First-principles data

hydroxylated m-HfO2(-111) slab, 2.3 OH nm⁻² terminal and 2.3 OH nm⁻² bridging, recoil ejection of Hf from the surface, kick along the outward normal to the Hf atom, which has 6 Hf-O bonds to the surface and lies 2.28 Å below the highest atom, 1.31 nm² cell at 0 K, one trajectory after a recoil of 22.24 eV, the departing fragment being the kicked atoms with any ligands that hung on them, less any that have broken away / r2SCAN molecular dynamics (remark: may be off, as the trajectory didn't conserve energy well) / maximum force holding the departing fragment back 8.00 eV/Å / height gained by the departing fragment at the maximum pull-back force 1.16 Å